Simulation summary

At the LDA level, W7Ta (P-4m2) shows an average volume per atom of 15.9 Å3/atom.
At the PET-MAD-S 1.6 (machine-learned potential) level, AsSbSTe2(010) (C2/m) (film 4.0 angstroms in thickness) shows a surface energy per unit area of 0.06 J/m^2.
At the PBE level, TaNbSi (P3m1) shows a DOS within ~0.2 eV of EF of 0.494 states/eV per atom, a mean Fermi velocity ⟨vF⟩ of 5.042 10⁵ m/s, an arithmetic mean of the Voigt and Reuss shear moduli of 37.59 GPa, a Young's modulus (Voigt–Reuss–Hill average) of 104.6 GPa, a C11 of 204.3 GPa and a C12 of 115.7 GPa.
At the PET-OMAD-S+D3(BJ) (machine-learned potential) level, a neutral Zn vacancy (site 1 of 2) in CdZn2Se3 (P63mc) (48-atom cell, from the pure elements) shows a ΔEf of 2.79 eV.
At the PBEsol level, Sr2MgB2O6(100) (C2/m) (film 3.9 angstroms in thickness) shows an ionization energy of 4.16 eV.
According to PBE, a sheet of MoSeS (P-3m1) (4 layers) has an ionization energy of 5.33 eV.
At the PET-OMat-S (machine-learned potential) level, Cd substituting for Ga in Ge2SbGaTe5 (P3m1) (1 in 4) (remark: doubtful: it includes the strain energy of another functional's geometry) shows a substitution energy of -0.08 eV.
According to MACE-MPA-0+D3(BJ) (machine-learned potential), YGaO3 (R32) has an arithmetic mean of the Voigt and Reuss shear moduli of 62.44 GPa, a Young's modulus (Voigt–Reuss–Hill average) of 166.5 GPa, a C11 of 270.2 GPa, a C12 of 133.9 GPa, a C13 of 120.3 GPa and a C33 of 218.5 GPa.
According to r2SCAN, a neutral copper vacancy in Cu2GaAlO4 (C2/m) ((10-10)-oriented, in-plane biaxial strain of +2.4%, supercell size 32 atoms) has a total magnetization of the cell of 1 μ_B and a maximum site-projected spin moment of 0.190 μ_B.
At the MACE-MPA-0 (machine-learned potential) level, LaYSb2 (R-3m) shows a C44 of 44.66 GPa, a polycrystalline Poisson's ratio ν (Hill average) of 0.249, a polycrystalline P-wave velocity of 4.012 km/s, a polycrystalline transverse sound velocity of 2.320 km/s and a Debye temperature from elastic constants of 240.1 K.
According to PBEsol, Si4GeSn3 (R3m) has a DOS within ~0.4 eV of EF of 0.058 states/eV per atom.
According to LAK, In substituting for Zn (site 4 of 4) in MgCdZn4O6 (P3m1) (1 in 12) (remark: doubtful: it includes the strain energy of another functional's geometry) has a substitution energy of 0.57 eV.
According to PBEsol, ScAlN2 (P3m1) has a cell length a of 3.327 Å, a c lattice constant of 5.118 Å, a volumetric mass density of 3.383 g/cm3, a mean NN distance of 1.940 Å and an average distance from Sc to its 4 nearest neighbors of 2.049 Å.
According to PET-OMAD-S (machine-learned potential), WMoC (P3m1) has a ΔEf of -0.08 eV per atom.
According to LDA, a neutral phosphorus vacancy in Mg4P2Se (P4/mmm) (pure-element reservoirs, 28-atom supercell) has a ΔEf of 0.31 eV.
According to r2SCAN, a sheet of ZnSiCl6 has a CBM effective mass of 2.63 m_0.